{"formula": "gaseous InCl3(AsH3)", "case": "name: (arsine)trichloroindium", "xc": "ωB97M-V//ωB97X-D3(BJ)", "remark": "not checked against measurements; DFT may falsely share the charge between the ion's pieces", "adiabatic ionisation energy (cation relaxes to weakly associated fragments) [eV]": 9.53}
{"formula": "the gas-phase reaction Ir(EtCp)(CO)2 + NH3 → Ir(NH2)(CO)2 + EtCpH", "xc": "transition-state theory on ωB97M-V//PBE0-D3(BJ)", "remark": "not checked against measurements; the saddle lies below the separated products; the barrier from the reactants' complex may be much higher", "log10(k′/s⁻¹), with k′ the pseudo-first-order rate constant at 100 Pa co-reactant and 200 °C": -12.5, "log10(k′/s⁻¹), with k′ the pseudo-first-order rate constant at 100 Pa co-reactant and 300 °C": -10.0, "log10(k′/s⁻¹), with k′ the pseudo-first-order rate constant at 100 Pa co-reactant and 400 °C": -8.2}
{"formula": "the reaction CHCHCC(C)O* → CCHCC(C)O* + H* on Ir(211)", "xc": "rev-vdW-DF2", "remark": "not checked against measurements", "ΔE_rxn (species adsorbed separately) [eV]": -0.03}
{"formula": "RP Sr3Ti2O7", "case": "(001) film at +2% biaxial strain, space group Cmc21, the ideal Ruddlesden-Popper cell's axes a ≤ b, single domain at 0 K and fixed strain", "xc": "PBEsol", "remark": "the same calculation in r2SCAN+rVV10 missed its lab check; functionals give different space groups; the cell is polar, so this may be a frozen ferroelectric's response", "lowest principal static k-value": 24.3, "principal static dielectric constant ε2 (ε1 ≤ ε2 ≤ ε3)": 73.3, "max. principal static k-value": 117}